DFT results

Ag₂CdCl₈Tl in P2/m by r2SCAN+rVV10 => cell volume per atom 25 Å^3/atom
Ca2SnBr6 in R-3m by r2SCAN+rVV10 => cell volume per atom 33 Å^3/atom
Br₅CuSrTl₂ in Cmc2₁ by r2SCAN+rVV10 => cell volume per atom 31 Å^3/atom
CeCl₆RbSc in C2/c by r2SCAN+U => cell volume per atom 34 Å^3/atom